HfGe₂SiO₈ in C2/m | r2SCAN50 | calculated widest DOS gap near the Fermi level EF: 8.130 eV | calculated E_LUMO − E_HOMO: 8.130 eV